Computed values

cubic In3Mg (space group Pm-3m) by SCAN => electronic density of states near the Fermi level (within about 0.2 eV) 0.335 states/eV per atom, mean Fermi velocity ⟨v_F⟩ 13.90 10⁵ m/s
MnCoNiAl (space group P4mm), +0.75% shear strain between [110] and [001] by DFT (PBEsol) => electronic density of states near the Fermi level (within about 0.2 eV) 0.510 states/eV per atom, spin polarization near the Fermi level 35.01 %, maximum spin magnetic moment on a single atom 3.027 μB, E_strain 0.260 meV per atom, τ 1.021 GPa
rock-salt ZrC (space group Fm-3m) by DFT (PBEsol) => electronic density of states near the Fermi level (within about 0.2 eV) 0.152 states/eV per atom, mean Fermi velocity ⟨v_F⟩ 5.629 10⁵ m/s
Cu4As2S (space group P4/mmm) by DFT (LDA) => electronic density of states near the Fermi level (within about 0.2 eV) 0.531 states/eV per atom
tetragonal V2CN (space group P4/mmm) by RPBE => electronic density of states near the Fermi level (within about 0.2 eV) 0.670 states/eV per atom, mean Fermi velocity ⟨v_F⟩ 4.459 10⁵ m/s
LiFeAs (space group P4/nmm), +1.5% uniaxial strain along [001] by LAK => electronic density of states near the Fermi level (within about 0.2 eV) 0.528 states/eV per atom, spin polarization near the Fermi level -14.89 %, maximum spin magnetic moment on a single atom 2.461 μB
CdNiTe2 (space group R-3m), on the lattice of MnNiTe2 by DFT (PBEsol) => electronic density of states near the Fermi level (within about 0.2 eV) 0.487 states/eV per atom, mean Fermi velocity ⟨v_F⟩ 7.034 10⁵ m/s
orthorhombic Nb4CN3 (space group Pmm2) by DFT (PBEsol) => electronic density of states near the Fermi level (within about 0.2 eV) 0.392 states/eV per atom